Q: What does r2SCAN with HSE06 band edges give for Cu on Pd's site in CuPdSbS3 [P212121] (in the growth that favours it most)?
A: The formation energy with the Fermi level at midgap is 0.35 eV.

Task: estimate the DFT (r2SCAN) result for the (001) surface of Lu2TiO5 [Pnma] (LuO-terminated, with O beneath, from the bulk band edges).
Answer: EA 2.02 eV

Task: estimate the r2SCAN+rVV10 with HSE06 band edges result for Ta on Mo's site in 2H-MoTe2 [P63/mmc].
Answer: transition level ε(0/−) measured from the VBM 0.08 eV and transition level ε(0/−) measured down from the CBM 1.11 eV

Q: What does DFT (r2SCAN) give for the (110) surface of Sc5Al [Cmmm] (Sc-terminated, with Sc and Sc beneath and, on the other side, Sc-terminated, with Sc and Al beneath)?
A: The mean specific surface energy is 1.45 J m⁻² and the directionally averaged mean tensile surface stress f is 1.7 N/m.

Q: What does r2SCAN with HSE06 band edges give for the Vac_Sc defect in Cu2ScInO4 [P-3m1] (remark: further charges may be stable)?
A: The no-phonon line energy for electron trapping by the defect in charge state -2 is 0.91 eV, the relaxation energy for electron capture in charge state -2 is 0.57 eV, the mean energy of the phonons coupled to electron capture by a center of charge -2 is 62 meV, the lower limit of the Huang-Rhys parameter for electron capture at q = -2 is 9.2 and the classical barrier height Eb for radiationless electron capture at defect charge -2 is 0.05 eV.

Task: estimate the r2SCAN+rVV10 result for the (101) surface of CdZnSe2 [I-42d] (terminated by a half-occupied layer of Se, with Zn beneath, from the bulk band edges).
Answer: EA 5.12 eV

Task: estimate the r2SCAN with HSE06 band edges result for the O_i defect in BaAs2O6 [C2/c] (under the most favorable growth conditions for the defect).
Answer: formation energy in the +2 charge state with the Fermi level at the valence band maximum 1.16 eV, formation energy in the +1 charge state with the Fermi level at the valence band maximum 1.72 eV, formation energy in the 0 charge state with the Fermi level at the valence band maximum 3.26 eV, formation energy in the -1 charge state with the Fermi level at the valence band maximum 5.62 eV and formation energy in the -2 charge state with the Fermi level at the valence band maximum 8.10 eV

Q: What does r2SCAN with HSE06 band edges give for the Mg_Nd defect in BaNdGaO4 [P212121] (remark: further charges may be stable)?
A: The no-phonon line energy for electron trapping by the defect in charge state 0 is 4.37 eV, the relaxation energy for electron capture in charge state 0 is 1.40 eV, the mean energy of the phonons coupled to electron capture by a center of charge 0 is 50 meV, the lower limit of the Huang-Rhys parameter for electron capture at q = 0 is 27.8, the classical barrier height Eb for radiationless electron capture at defect charge 0 is 1.57 eV and the emission peak energy for radiative electron capture in charge state 0 is 2.97 eV.

Task: estimate the r2SCAN with HSE06 band edges result for the O_i defect in Sr2GeO4 [P21/c] (under the most favorable growth conditions for the defect).
Answer: formation energy in the +2 charge state with the Fermi level at the valence band maximum 0.30 eV, formation energy in the +1 charge state with the Fermi level at the valence band maximum 1.14 eV, formation energy in the 0 charge state with the Fermi level at the valence band maximum 2.30 eV, formation energy in the -1 charge state with the Fermi level at the valence band maximum 4.88 eV and formation energy in the -2 charge state with the Fermi level at the valence band maximum 7.59 eV

Q: What does r2SCAN+rVV10 with HSE06 band edges give for Ca5MgTe6 [C2/m]?
A: The p-type doping limit above the VBM is -0.29 eV and the depth of the n-type pinning level below EC is 0.07 eV.

Task: estimate the r2SCAN with HSE06 band edges result for Hf vacancy in Sr2Hf3O8 [C2/m] (site 4h at 0 0.26 0.5) (remark: further charges may be stable).
Answer: unpaired electron number in the q = -4 state 0.00

Task: estimate the r2SCAN with HSE06 band edges result for a terbium-for-silver substitution in tetragonal GaZn2AgO4 [I-42m] (remark: further charges may be stable; 4f levels left out).
Answer: transition level ε(2+/+) measured from the VBM 1.53 eV, transition level ε(2+/+) measured down from the CBM 0.11 eV, transition level ε(+/0) measured from the VBM 1.62 eV and transition level ε(+/0) measured down from the CBM 0.03 eV